Simulation summary

With HSE06+D3, we obtain for Al2 Sn1 Te1 (I-42d, tetragonal) an atomic volume of 29.0 Å³ per atom.
With r2SCAN, we obtain for Ag1 Nd2 Rh1 (P21/m, monoclinic) an atomic volume of 24.8 Å³ per atom.
With r2SCAN, we obtain for Co4 Fe7 Ga1 (P-1, triclinic) an atomic volume of 11.7 Å³ per atom.
Calculations on hafnium dodecaboride (Fm-3m, cubic) with r2SCAN yield an atomic volume of 7.7 Å³ per atom.